Simulation summary

We ran RPBE//rev-vdW-DF2 on AlHCl2* → AlCl2* + H* on Ru(0001) and found that its activation barrier from the adsorbed reactant is 0.08 eV and its energy of the transition state relative to the gas-phase reactant is -1.95 eV.